First-principles data

The etch step (*O)2SiF2 + HF(g) → (*O)SiF3 + *OH (HF breaking the Si-O back bond) on amorphous SiO₂ with an OH coverage of 4.1 nm⁻² (1.45 nm² cell, Si site starting with 1.58 and 1.58 Å bonds to F and 1.59 and 1.61 Å bonds to O) was studied in ωB97M-V//r²SCAN+rVV10 with a CCSD(T) cluster correction (remark: r2SCAN+rVV10 missed its lab check on barriers; one patch of a glass that a learned potential made; one site of one small amorphous model; the surface is metastable, as it has a lower form), where its reaction barrier with respect to the adsorbed reactant equals 1.23 eV.